{"formula": "Ge₃SiC₄", "sg": "P6̄m2, hexagonal", "xc": "GFN1-xTB (tight binding)", "remark": "doubtful: it relaxed to a cell whose proportions differ from the given one's by over 8%", "hole mass (harmonic mean over directions) [m_e]": 2.124}
{"formula": "CrMo₂W₂N₅", "sg": "P3m1, trigonal", "case": "+0.75% axial strain in the [0001] direction", "xc": "r²SCAN", "mean transverse strain [%]": -0.181}
{"formula": "C8H18N2Te4", "sg": "C2/m", "case": "at 0.5 GPa", "xc": "revTPSS", "hole mass (harmonic mean over directions) [m_e]": 2.257}
{"formula": "InZn₄Cu₅", "sg": "P4/mmm, tetragonal", "case": "+1.6% axial strain in the [110] direction", "xc": "r²SCAN", "mean transverse strain [%]": -0.542}
{"formula": "lead(II) titanate", "sg": "Amm2, orthorhombic", "xc": "GW (G0W0 from PBE)", "calculated smallest direct gap [eV]": 4.076}
{"formula": "Al₂In₂NAs₃", "sg": "P4̄m2, tetragonal", "xc": "r²SCAN", "energy of formation [eV/atom]": -0.3}
{"formula": "Ga₃Zn₃Cd₂", "sg": "R32, rhombohedral", "case": "(0001) biaxial strain, ε = +1%", "xc": "r²SCAN+D3(BJ)", "volume [Å³/atom]": 17}
{"formula": "SnC₈Si₃", "sg": "P3m1, trigonal", "xc": "mBEEF", "remark": "doubtful: it includes the strain energy of another functional's geometry", "energy of formation [eV/atom]": 0.6}
{"formula": "Hf₂SrBaO₆", "sg": "R3m, rhombohedral", "xc": "r²SCAN", "remark": "doubtful", "volume [Å³/atom]": 14}
{"formula": "Ag₂Nb", "sg": "P6/mmm, hexagonal", "xc": "r²SCAN", "bulk modulus [GPa]": 149}
{"formula": "AlCuAg₂Te₄", "sg": "I4̄, tetragonal", "xc": "PET-MAD-S 1.6 (machine-learned potential)", "remark": "without LO-TO splitting", "top optical phonon [cm-1]": 294}
{"formula": "Cr₄SrBaO₈", "sg": "P3̄1m, trigonal", "xc": "PET-OMat-S (machine-learned potential)", "elastic constant C11 [GPa]": 75.35, "elastic constant C12 [GPa]": 117.2, "elastic constant C13 [GPa]": 55.15, "elastic constant C33 [GPa]": 111.5, "elastic constant C44 [GPa]": -9.22}
{"formula": "PbCdAg₂S₃Te", "sg": "Cm, monoclinic", "xc": "GGA-PBEsol", "energy of formation [eV/atom]": -0.2}
{"formula": "Zn₂HgSnS₄", "sg": "I4̄2m, tetragonal", "case": "(001) biaxial strain, ε = -1%", "xc": "HSE", "calculated band gap [eV]": 1.9}
{"formula": "PtCrF₆", "sg": "P1̄, triclinic", "case": "lattice fixed to that of CuPtF₆", "xc": "GGA-PBEsol", "remark": "doubtful", "largest spin moment on one atom [μB]": 2.254}
{"formula": "C₂H₆Zn", "sg": "P2₁/c, monoclinic", "case": "pressurized to 4 GPa", "xc": "DFT-LDA", "calculated band gap [eV]": 3.8}
{"formula": "Ta3WAl12", "sg": "Immm", "case": "+1% biaxial strain in the (001) plane", "xc": "GGA-PBEsol", "calculated band gap [eV]": 0.0}
{"formula": "hexagonal close-packed nickel", "xc": "GGA-PBEsol", "net moment [μB/atom]": 0.6, "measured": "Ni (Fm-3m): saturation moment per atom = 0.6 μB (bulk)"}
{"formula": "Al₅CuCo", "sg": "R3m, rhombohedral", "xc": "GGA-PBEsol", "net moment [μB/atom]": 0.1}
{"formula": "Ag₅Sr", "sg": "F4̄3m, cubic", "xc": "HISS", "bulk modulus [GPa]": 59}
{"formula": "AuScSr₂O₆", "sg": "Fm3̄m, cubic", "case": "pressurized to 9 GPa", "xc": "r²SCAN", "remark": "doubtful", "mean electron mass [m_e]": 0.49}
{"formula": "Br₃F", "sg": "Cmc2₁, orthorhombic", "xc": "sX-LDA", "calculated band gap [eV]": 2.6}
{"formula": "Pd₆Zn₂B", "sg": "Fm3̄m, cubic", "case": "lattice fixed to that of Mg₂Pd₆B", "xc": "PET-MAD-S 1.6 (machine-learned potential)", "longitudinal speed of sound in a polycrystal [km/s]": 4.390, "transverse speed of sound in a polycrystal [km/s]": 2.228, "elastic Debye temperature [K]": 304.1}
{"formula": "Fe₂RuSr₃O₉", "sg": "P3̄m1, trigonal", "case": "(112̄0) biaxial strain, ε = +0.5%", "xc": "r²SCAN", "strain normal to the (11-20) plane [%]": -0.274}